DFT results

1. amorphous In-Zn-O with In:Zn = 1:1, In atom (with a share of the trapped electrons; neighbours O at 2.10, 2.16, 2.24 and 2.61 Å; H at 2.42 Å; nearest metal Zn at 2.63 Å; 1.6 Å from the defect) at an O vacancy with one H 2.0 Å away (charge -1; as H on metal; the missing O was bonded to 1 In and 3 Zn; the metals nearest to the vacant site are In at 1.6 Å, Zn at 1.9 Å, Zn at 2.1 Å, Zn at 2.6 Å and Zn at 3.3 Å): HSE06 on r²SCAN geometries (remark: such values missed their lab check, which had only other elements; a learned potential made the glass; it may ionize in a larger cell; metals trap two of the electrons, and in HSE06 such forms are almost never as stable as charge +1) ¹¹⁵In quadrupole coupling C_Q (eQV_zz/h) -352 MHz, asymmetry parameter of the nuclear quadrupole interaction 0.58